Simulation summary

When a surface Mg atom (bonded to 5 O, and to Cl of the adsorbate; 0.3 Å above the adsorbate-free surface's top heavy atom) beside reacted SiMe3Cl (split into C3H9Si (on O) and Cl (on Mg)) on clean (100) surface of MgO (adsorption density 0.71 nm⁻²) is calculated with PBEsol ΔSCF on r²SCAN+rVV10 geometries (remark: its lab check passed, but had no case like this; its calibration, in a metal, may not carry over; other products may be lower), the E<sub>B</sub>(Mg 2p3/2) (adsorbate-free surface E<sub>vac</sub> = 0, calibrated to one experimental line) is 53.27 eV. When a Mg atom (bonded to 6 C, and to O and Ir of the surface) of intact adsorbed MgCp2 on O-covered Ir(111) (0.25 ML, fcc sites, 2×2) (adsorption density 0.98 nm⁻²) is calculated with PBEsol ΔSCF on r²SCAN+rVV10 geometries (remark: its lab check passed, but had no case like this; partly dissociated, with a bond stretched by over 18%; its calibration, in a metal, may not carry over), the E<sub>B</sub>(Mg 2p3/2) (E<sub>F</sub> = 0, calibrated to one experimental line) is 50.51 eV. We ran r²SCAN ΔSCF on r²SCAN+rVV10 geometries on a Mg atom (bonded to 5 C, and to 2 O of the surface) of intact adsorbed MgCp2 on α-Al<sub>2</sub>O<sub>3</sub> (0001) (hydroxylated, bridging OH: 15.3 nm⁻²) (adsorption density 0.73 nm⁻²) (remark: its lab check passed, but had no case like this; partly dissociated, with a bond stretched by over 18%; its calibration, in a metal, may not carry over) and found that its E<sub>B</sub>(Mg 2p3/2) (adsorbate-free surface E<sub>vac</sub> = 0, calibrated to one experimental line) is 55.21 eV. When a Mg atom (in C5H5Mg; bonded to 5 C, and to 2 Ni of the surface) of reacted MgCp2 (split into C5H5Mg (on Ni) and C5H5 (on Ni and Si)) on bare NiSi(010), in the setting Pnma, whose b is the shortest axis (coverage 0.89 per nm²) is calculated with PBEsol ΔSCF on r²SCAN+rVV10 geometries (remark: its lab check passed, but had no case like this; the thin slab distorts; the surface is metastable, as it has a lower form; its calibration, in a metal, may not carry over; other products may be lower), the E<sub>B</sub>(Mg 2p3/2) (E<sub>F</sub> = 0, calibrated to one experimental line) is 49.99 eV. We ran PBEsol ΔSCF on r²SCAN+rVV10 geometries on a Mg atom (in C5H5Mg; bonded to 5 C, and to Si of the surface) of the adsorbed product of the step Si-H* + MgCp2 → Si-Mg(C5H5)* + CpH on H-covered Si(100)-p(2×1) with all dimers doubly occupied (one H per dimer Si) (adsorption density 0.85 nm⁻²) (remark: its lab check passed, but had no case like this; its calibration, in a metal, may not carry over; the product may have lower forms) and found that its E<sub>B</sub>(Mg 2p3/2) (adsorbate-free surface E<sub>vac</sub> = 0, calibrated to one experimental line) is 55.21 eV. We ran PBEsol ΔSCF on r²SCAN+rVV10 geometries on a Mg atom (in HMgO; bonded to O, and to 3 O of the surface) of the adsorbed product of the step O-Mg(C5H5)* + H2O → O-Mg(OH)* + CpH (earlier: MgCp2 binds at O-H and loses Cp as CpH) on (101) face of alpha-cristobalite SiO<sub>2</sub> carrying 4.9 hydroxyls per square nanometre as single silanols (adsorption density 0.61 nm⁻²) (remark: its lab check passed, but had no case like this; its calibration, in a metal, may not carry over; the product may have lower forms) and found that its E<sub>B</sub>(Mg 2p3/2) (adsorbate-free surface E<sub>vac</sub> = 0, calibrated to one experimental line) is 56.52 eV.